First-principles data

[PBE] ordered KAl0.5In0.5Te2 [I-42m]: hole eff. mass (directional harmonic avg.) = 0.612 m_e, polycrystalline shear modulus in the Voigt-Reuss-Hill approximation = 10.03 GPa, isotropic Young's modulus in the Voigt–Reuss–Hill (VRH) scheme = 25.13 GPa, highest phonon frequency at q = 0 for the cell used in the calculation = 290.8 cm⁻¹, mixing enthalpy with respect to I4/mcm KInTe2 and I4/mcm KAlTe2 = 2.395 meV atom⁻¹, Poisson's ratio (Voigt–Reuss–Hill average) = 0.253
[PBEsol] SnPtS2Se2, sheet: hole eff. mass (directional harmonic avg.) = 0.369 m_e
[PBEsol] barium aluminum niobate [P4/mmm] (remark: doubtful): hole eff. mass (directional harmonic avg.) = 1.443 m_e
[PBE] ordered Cs0.25K0.75Br [Im-3m]: hole eff. mass (directional harmonic avg.) = 1.447 m_e, polycrystalline shear modulus in the Voigt-Reuss-Hill approximation = 7.18 GPa, isotropic Young's modulus in the Voigt–Reuss–Hill (VRH) scheme = 18.51 GPa, highest phonon frequency at q = 0 for the cell used in the calculation = 98.94 cm⁻¹, mixing enthalpy with respect to Pm-3m KBr and Pm-3m CsBr = 21.49 meV atom⁻¹, Poisson's ratio (Voigt–Reuss–Hill average) = 0.289